DFT results

Compound; System; Functional; Remark; Thermodynamic transition level ε(-1/-2) relative to the 4H-SiC valence band maximum [eV]
interstitial C near the SiO₂/4H-SiC interfaces on both polar faces; 1.0 Å into the amorphous SiO2 from interface 1, the Si face, (0001), of 4H-SiC against SiO2, bonded to 1 H + 1 O + 1 Si at charge +2, bonded to 1 O + 3 Si at charge -2; HISS; "one site in one model; one charge is only metastable; includes a wider rearrangement of the stack; the same calculation in HSE06 missed its lab check"; 4.34